Calculated properties

- Pa2CoC2 in I4/mmm, tetragonal: r2SCAN meta-GGA net magnetic moment μ 0.00 μ_B/atom
- La4Ti5Si4O22 in C2/m, monoclinic: r2SCAN+U band gap pressure coefficient -19.3 meV/GPa, calculated hydrostatic deformation potential of the gap (dE_g/dlnV) 3.00 eV, calculated dE_g^dir/d ln V 3.09 eV, d ln M/d ln V 0.43, bulk modulus 155 GPa
- Sr9In3N2 in P-3m1, trigonal: r2SCAN meta-GGA average Sr Bader charge 1.24 e, average In Bader charge -2.22 e, average N Bader charge -2.02 e
- Bi5Al3Cl12 in R-3c, rhombohedral: r2SCAN+rVV10 average electron effective mass 5.60 m_e